## monoclinic Pr3AsS5Cl2 (space group Cc)
r²SCAN results
DOS effective mass md* of the conduction band: 1.7 mₑ
effective conduction band density of states (300 K): 5.4e+19 per cm³
E_CB2 − E_CB1: 0.27 eV
hole mass: 2.9 mₑ
mh* (DOS): 4.1 mₑ
effective density of states in the valence band at 300 K: 2.1e+20 per cm³

## orthorhombic SrYb2O4 (space group Pnma)
r²SCAN results
DOS effective mass md* of the conduction band: 13 mₑ
effective conduction band density of states (300 K): 1.2e+21 per cm³
energy distance to the next-lowest conduction band with the same spin orientation: 0.00 eV
separation between Ec↑ and Ec↓: 3.04 eV
hole mass: 3.3 mₑ
mh* (DOS): 2.2 mₑ

## trigonal GST-427
r2SCAN+rVV10 results
DOS effective mass md* of the conduction band: 0.71 mₑ
effective conduction band density of states (300 K): 1.5e+19 per cm³
E_CB2 − E_CB1: 0.00 eV
hole mass: 0.076 mₑ
mh* (DOS): 0.10 mₑ
effective density of states in the valence band at 300 K: 8.4e+17 per cm³

## monoclinic CsAgCaCl4 (space group P21/m)
r2SCAN+rVV10 results
DOS effective mass md* of the conduction band: 0.48 mₑ
effective conduction band density of states (300 K): 8.3e+18 per cm³
E_CB2 − E_CB1: 1.29 eV
hole mass: 3.2 mₑ
mh* (DOS): 6.9 mₑ
effective density of states in the valence band at 300 K: 4.5e+20 per cm³

## triclinic AsCl11 (space group P-1)
r2SCAN+rVV10 results
DOS effective mass md* of the conduction band: 2.8 mₑ
effective conduction band density of states (300 K): 1.2e+20 per cm³
E_CB2 − E_CB1: 0.66 eV
hole mass: 10 mₑ
mh* (DOS): 12 mₑ
effective density of states in the valence band at 300 K: 1e+21 per cm³

## monoclinic SrCr3O(PO4)3 (space group P21/m)
r2SCAN+U results
DOS effective mass md* of the conduction band: 4.8 mₑ
effective conduction band density of states (300 K): 2.6e+20 per cm³
energy distance to the next-lowest conduction band with the same spin orientation: 0.59 eV
separation between Ec↑ and Ec↓: 0.00 eV
hole mass: 9.9 mₑ
mh* (DOS): 7.5 mₑ

## rhombohedral ordered Rb0.5Na0.5At (space group R-3m)
r2SCAN+rVV10 results
DOS effective mass md* of the conduction band: 0.24 mₑ
effective conduction band density of states (300 K): 3e+18 per cm³
E_CB2 − E_CB1: 1.72 eV
hole mass: 2.3 mₑ
mh* (DOS): 4.2 mₑ
effective density of states in the valence band at 300 K: 2.1e+20 per cm³

## monoclinic sodium aluminum tungstate (space group C2/c)
r²SCAN results
DOS effective mass md* of the conduction band: 5.0 mₑ
effective conduction band density of states (300 K): 2.8e+20 per cm³
E_CB2 − E_CB1: 0.14 eV
hole mass: 6.7 mₑ
mh* (DOS): 8.3 mₑ
effective density of states in the valence band at 300 K: 6e+20 per cm³

## CuCrO4 (space group Imma)
r2SCAN+rVV10 results
DOS effective mass md* of the conduction band: 8.7 mₑ
effective conduction band density of states (300 K): 6.4e+20 per cm³
energy distance to the next-lowest conduction band with the same spin orientation: 0.04 eV
hole mass: 3.8 mₑ
mh* (DOS): 3.2 mₑ
effective density of states in the valence band at 300 K: 1.4e+20 per cm³

## monoclinic Li6BrCl5 (space group C2/m)
r²SCAN results
DOS effective mass md* of the conduction band: 0.46 mₑ
effective conduction band density of states (300 K): 7.8e+18 per cm³
E_CB2 − E_CB1: 0.30 eV
hole mass: 1.7 mₑ
mh* (DOS): 2.7 mₑ
effective density of states in the valence band at 300 K: 1.1e+20 per cm³

## K2NaVBr6 (space group Fm-3m)
r2SCAN+U+rVV10 results
DOS effective mass md* of the conduction band: 5.9 mₑ
effective conduction band density of states (300 K): 3.6e+20 per cm³
energy distance to the next-lowest conduction band with the same spin orientation: 1.15 eV
hole mass: 7.5 mₑ
mh* (DOS): 8.4 mₑ
effective density of states in the valence band at 300 K: 6.1e+20 per cm³

## orthorhombic CsBaAs (space group Pnma)
r2SCAN+rVV10 results
DOS effective mass md* of the conduction band: 0.65 mₑ
effective conduction band density of states (300 K): 1.3e+19 per cm³
E_CB2 − E_CB1: 0.04 eV
hole mass: 1.3 mₑ
mh* (DOS): 1.5 mₑ
effective density of states in the valence band at 300 K: 4.8e+19 per cm³

## triclinic PdC8O2N2H10I2 (space group P-1)
r2SCAN+rVV10 results
DOS effective mass md* of the conduction band: 6.1 mₑ
effective conduction band density of states (300 K): 3.8e+20 per cm³
E_CB2 − E_CB1: 1.00 eV
hole mass: 2.6 mₑ
mh* (DOS): 3.1 mₑ
effective density of states in the valence band at 300 K: 1.4e+20 per cm³

## LiAcOsH6 (space group P-6m2)
r²SCAN results
DOS effective mass md* of the conduction band: 1.8 mₑ
effective conduction band density of states (300 K): 6.2e+19 per cm³
E_CB2 − E_CB1: 2.61 eV
hole mass: 2.1 mₑ
mh* (DOS): 4.9 mₑ
effective density of states in the valence band at 300 K: 2.7e+20 per cm³

## monoclinic Ag3Cl4F (space group Cc)
r2SCAN+rVV10 results
DOS effective mass md* of the conduction band: 8.5 mₑ
effective conduction band density of states (300 K): 6.2e+20 per cm³
energy distance to the next-lowest conduction band with the same spin orientation: 0.00 eV
hole mass: 2.1 mₑ
mh* (DOS): 2.9 mₑ
effective density of states in the valence band at 300 K: 1.3e+20 per cm³

## monoclinic antimony(III) oxyfluoride (space group P21/m)
r2SCAN+rVV10 results
DOS effective mass md* of the conduction band: 4.7 mₑ
effective conduction band density of states (300 K): 2.6e+20 per cm³
E_CB2 − E_CB1: 0.00 eV
hole mass: 0.93 mₑ
mh* (DOS): 1.3 mₑ
effective density of states in the valence band at 300 K: 3.6e+19 per cm³

## monoclinic CuCoTeO6 (space group Pc)
r2SCAN+U results
DOS effective mass md* of the conduction band: 8.8 mₑ
effective conduction band density of states (300 K): 6.6e+20 per cm³
energy distance to the next-lowest conduction band with the same spin orientation: 0.03 eV
hole mass: 2.5 mₑ
mh* (DOS): 2.4 mₑ
effective density of states in the valence band at 300 K: 9.1e+19 per cm³

## rhombohedral rubidium bromate (space group R3m)
r²SCAN results
DOS effective mass md* of the conduction band: 1.5 mₑ
effective conduction band density of states (300 K): 4.5e+19 per cm³
E_CB2 − E_CB1: 0.00 eV
hole mass: 2.6 mₑ
mh* (DOS): 2.9 mₑ
effective density of states in the valence band at 300 K: 1.2e+20 per cm³

## monoclinic Na2BeGeO4 (space group P21/c)
r²SCAN results
DOS effective mass md* of the conduction band: 0.45 mₑ
effective conduction band density of states (300 K): 7.5e+18 per cm³
E_CB2 − E_CB1: 1.65 eV
hole mass: 9.2 mₑ
mh* (DOS): 12 mₑ
effective density of states in the valence band at 300 K: 1e+21 per cm³

## monoclinic AgHfCl6 (space group C2/m)
r2SCAN+rVV10 results
DOS effective mass md* of the conduction band: 10 mₑ
effective conduction band density of states (300 K): 8.2e+20 per cm³
energy distance to the next-lowest conduction band with the same spin orientation: 3.04 eV
hole mass: 5.2 mₑ
mh* (DOS): 7.1 mₑ
effective density of states in the valence band at 300 K: 4.7e+20 per cm³

## rhombohedral Mg2GaSbO6 (space group R3)
r²SCAN results
DOS effective mass md* of the conduction band: 0.36 mₑ
effective conduction band density of states (300 K): 5.4e+18 per cm³
E_CB2 − E_CB1: 4.39 eV
hole mass: 3.5 mₑ
mh* (DOS): 9.4 mₑ
effective density of states in the valence band at 300 K: 7.3e+20 per cm³

## triclinic C15H13Br4NO4 (space group P-1)
r2SCAN+rVV10 results
DOS effective mass md* of the conduction band: 11 mₑ
effective conduction band density of states (300 K): 9.6e+20 per cm³
E_CB2 − E_CB1: 0.02 eV
hole mass: 11 mₑ
mh* (DOS): 7.6 mₑ
effective density of states in the valence band at 300 K: 5.3e+20 per cm³

## monoclinic Ba2Ag5BiS6 (space group C2/m)
r²SCAN results
DOS effective mass md* of the conduction band: 1.8 mₑ
effective conduction band density of states (300 K): 6.1e+19 per cm³
E_CB2 − E_CB1: 0.20 eV
hole mass: 1.7 mₑ
mh* (DOS): 1.9 mₑ
effective density of states in the valence band at 300 K: 6.6e+19 per cm³

## monoclinic C10H10Cu2O12 (space group P21/c)
r2SCAN+rVV10 results
DOS effective mass md* of the conduction band: 9.6 mₑ
effective conduction band density of states (300 K): 7.4e+20 per cm³
energy distance to the next-lowest conduction band with the same spin orientation: 0.00 eV
hole mass: 32 mₑ
mh* (DOS): 17 mₑ
effective density of states in the valence band at 300 K: 1.7e+21 per cm³